Computed values

FrIn(SeO4)2 (#147) by r2SCAN shifted to the HSE06 gap => refractive index at 589 nm (across c) 1.69, refractive index at 589 nm (along c) 1.70
PaPtCu (P63/mmc) by r²SCAN => states at the Fermi level per eV per atom of its element (Pa 6d) 0.48, states at the Fermi level per eV per atom of its element (Pa 5f) 1.07, states at the Fermi level per eV per atom of its element (Pt 5d) 0.084, states at the Fermi level per eV per atom of its element (Cu 3d) 0.034
TiMn4Pd15 intermetallic (#123) by r²SCAN => magnetic moment 0.00 μB/atom
thallium chromium fluoride (Tl3CrF6) (#14) by r2SCAN+U => magnetisation 0.19 T
potassium scandium tin oxide (K2Sc2SnO6) (#12) by r2SCAN with spin–orbit coupling => valence spin splitting 0.00 meV, valence spin splitting coefficient α 0.00 eV Å, conduction spin splitting 0.00 meV, conduction spin splitting coefficient α 0.00 eV Å
cesium thallium silver fluoride (CsTlAg2F6) (#146) by r²SCAN => electron effective mass 0.57 m_e
Mg2FeH6 (Fm-3m) by r²SCAN => electron density of states mass 2.2 m_e, effective density of conduction states at 300 K 8.2e+19 per cm³, distance to the next conduction band 1.87 eV, hole mass 6.8 m_e, hole density of states mass 33 m_e, effective density of valence states at 300 K 4.7e+21 per cm³
La2ScSn (P4/mmm) by r²SCAN => largest spin moment within a sphere 0.50 μB
Ba2PtCuZn6 intermetallic (#166) by r²SCAN (remark: metallic, and in good metals electrons carry most of the heat) => bulk over shear modulus 3.64, longitudinal sound speed 3.48 km/s, transverse sound speed 1.56 km/s, mean sound speed 1.76 km/s, Debye temperature 188 K, minimum lattice thermal conductivity 0.47 W/(m K)
zirconium zinc carbide (Zr4ZnC2) (#63) by r²SCAN => permittivity at 633 nm (ε1) 3.4, permittivity at 633 nm (ε2) 12
lithium beryllium boride (LiBeB14) (#74) by r²SCAN => mean Bader charge (Li) 0.91 e, mean Bader charge (Be) 1.72 e, mean Bader charge (B) -0.19 e
cesium potassium lutetium iodide (Cs2KLuI6) (#225) by r2SCAN+rVV10 => nearest neighbours (Lu–I) 2.94 Å, nearest neighbours (K–I) 3.26 Å, nearest neighbours (Cs–I) 4.39 Å
CdC2O2N2H6I2 (#2) by r2SCAN+rVV10 => field gradient Vzz (I) -22.7 ×10²¹ V/m², field gradient's asymmetry (I) 0.06, quadrupole coupling size (I) 378 MHz, highest NQR line (I) 113 MHz
zinc manganese oxide (#8) by r2SCAN+U => nearest neighbours (Mn–O) 1.89 Å, nearest neighbours (Zn–O) 1.95 Å
Y11Sn10 intermetallic (#139) by r²SCAN (remark: metallic, and in good metals electrons carry most of the heat) => bulk over shear modulus 1.76, longitudinal sound speed 4.34 km/s, transverse sound speed 2.47 km/s, mean sound speed 2.74 km/s, Debye temperature 270 K, minimum lattice thermal conductivity 0.57 W/(m K)
AgAu5Zn8 intermetallic (#82) by r²SCAN => formation energy -0.12 eV/atom